Simulation summary

r2SCAN+rVV10 predicts that a (1 -1 1)-oriented surface of PdTe7O15 in #1 has a γ_surf of 0.58 J/m2.
r²SCAN predicts that VWB in Pnma has an atomic volume of 11.2 A^3/atom.